Q: What does r²SCAN+rVV10 give for Ge(111):H (one H atop each top-layer Ge atom) at an added H coverage of 1.6 per nm² (1.25 nm² slab cell) (remark: a rebuilt layer, which a real surface needn't reach; this method missed its lab check on level shifts)?
A: The vacuum-level shift ΔE_vac from the unmodified surface, with the slab-interior potential as reference is 0.12 eV.

Q: What does rev-vdW-DF2 give for the band of the Hf-O stretch of OH bonded to Hf and In (mixed with the In-O stretch of OH bonded to Hf and In; one mode per cell) at the reacting site after the step O-HfCl3* + H2O → O-HfCl2(OH)* + HCl (earlier: HfCl4 binds at O-H and loses Cl as HCl) on amorphous InGaZnO₄ surface with 6.9 OH groups per nm² (1.2 nm² per periodic cell) (remark: not checked against measurements; one small patch, and a learned potential made the glass; other bonds also changed, which the equation doesn't show; the product may have lower forms; less sure, as it couples to atoms that were held)?
A: The surface-normal component of the infrared intensity per cell is 20 km/mol.

Q: What does harmonic transition-state theory on r²SCAN+rVV10//rev-vdW-DF2 give for the reaction CH4* → CH3* + H* on Si-terminated MnP-type RhSi(011) (axes b < a < c) precovered with 8.8 CH3 per nm² (slab cell with a surface area of 1.58 nm²) (remark: the same calculation in rev-vdW-DF2 missed its lab check on clean surfaces' barriers; the layer has a lower arrangement that the search missed; the barrier may be too high, as the path starts above the reactants' lowest state; counts from the reactant's rearranged layer; the top may be too high, as its layer is in a higher form than the reactant's; the search may have missed a lower arrangement of the layer; the barrier may be too low, as DFT didn't follow the whole path)?
A: The log10(reaction probability per collision from the gas) at 300 °C, site blocking by the layer ignored is -18.7.

Task: estimate the hybrid DFT (HSE06) result for interstitial Pd in MgAl2O4 spinel (Fd-3m) (remark: a lower state may be missing; this method missed its lab check on levels).
Answer: ZPL position for hole capture by a center of charge 0 4.06 eV, lattice reorganization energy λ (h⁺ capture, initial q = 0) 1.50 eV, ⟨ħω⟩ (h⁺ capture, initial q = 0) 62 meV, classical barrier ΔEb for non-radiative hole capture in the 0 charge state 1.08 eV, emission peak energy for radiative hole capture in charge state 0 2.55 eV and emission FWHM at 300 K for hole capture in charge state 0 0.79 eV

Q: What does HSE06 on r²SCAN geometries give for an O atom (bonded to 1 Ga and 2 Zn; 3.90 Å from the defect) at interstitial H (charge +1; as a hydroxyl; nearest metals Zn at 2.3 Å, Zn at 2.4 Å, Zn at 2.4 Å, Zn at 2.6 Å and Ga at 3.6 Å) in amorphous oxide of Ga and Zn in the atomic ratio 1:1 (remark: such values missed their lab check; a learned potential made the glass)?
A: The ¹⁷O C_Q is 4.88 MHz.

Q: What does r²SCAN+rVV10 with PBEsol's Born charges and ε∞ give for rock-salt SrO with 2 Mg for Sr in 16 formula units (one quasi-random cell, stress-free, space group Cm, pseudocubic axes a ≤ b ≤ c, single domain at 0 K and fixed strain) (remark: this method missed its lab check)?
A: The mean zero-frequency dielectric permittivity ε(0) is 24.0, the static dielectric constant along a is 36.7, the static εr along b is 17.7 and the zero-frequency relative permittivity for E ∥ c is 17.7.

Q: What does DFT (r2SCAN) give for Ru diffusion along the coincidence interface of Rh(111) with Si-terminated 3C-SiC(111) (matched at 4:3 surface cells, rotated by 30°, SiC strained by 0.7% and 0.7%) (remark: this method missed its lab check; an idealized interface)?
A: The migration energy of the Ru–vacancy pair on Rh sites along [-101] is 2.04 eV and the migration energy of the Ru–vacancy pair on Rh sites along [1-21] is 2.04 eV.

Task: estimate the DD-PBE0 on HSE06 geometries result for Sn_Hf–Cuᵢ in monoclinic hafnium(IV) oxide (P2₁/c, No. 14) (charge 0, spin 1/2, about C1 symmetry, nucleus: Cu with 3 O at 1.97 to 2.03 Å, 1 Sn at 2.45 Å and 2 Hf at 2.75 Å, part of the defect, 2.45 Å from the atom with the most spin) (remark: not checked against measurements; this charge is never the stable one).
Answer: nuclear quadrupole coupling constant e²qQ/h of ⁶³Cu -32.0 MHz